Simulation summary

Within r²SCAN, calibrated, cesium ferrate (Cs2FeO4) (space group Pnma, no. 62) is found to have a ⁵⁷Fe isomer shift of -1.01 mm/s.